| Crystal | Symmetry | Theory | Remark | Result |
|---|---|---|---|---|
| Ca2TiSnO6 | Pmm2 | rigid-ion Morse (force field) | doubtful | arithmetic mean of the Voigt and Reuss shear moduli 99.31 GPa; Young's modulus (Voigt–Reuss–Hill average) 248.6 GPa; Poisson's ratio (Hill) 0.251; speed of sound (longitudinal, polycrystalline) 8.003 km/s; speed of sound (shear waves, polycrystal) 4.612 km/s; Θ_D (elastic) 662.5 K |
| tetragonal Mg₂GaVP₄ | #82 | DFT (PBEsol) | - | arithmetic mean of the Voigt and Reuss shear moduli 15.08 GPa; Young's modulus (Voigt–Reuss–Hill average) 42.13 GPa; elastic tensor component C11 88.26 GPa; elastic tensor component C12 62.35 GPa; elastic tensor component C13 59.36 GPa; elastic tensor component C33 76.37 GPa |
| YGaAl2N4 | Cm | PET-OMat-S (machine-learned potential) | - | arithmetic mean of the Voigt and Reuss shear moduli 61.41 GPa; Young's modulus (Voigt–Reuss–Hill average) 161.8 GPa; Poisson's ratio (Hill) 0.317; speed of sound (longitudinal, polycrystalline) 7.248 km/s; speed of sound (shear waves, polycrystal) 3.750 km/s; Θ_D (elastic) 534.7 K |
| rhombohedral Zn₇SeTe₆ | #166 | PET-OMAD-S (machine-learned potential) | - | arithmetic mean of the Voigt and Reuss shear moduli 24.90 GPa; Young's modulus (Voigt–Reuss–Hill average) 66.02 GPa; elastic tensor component C11 93.07 GPa; elastic tensor component C12 45.65 GPa; elastic tensor component C13 50.89 GPa; elastic tensor component C33 86.54 GPa |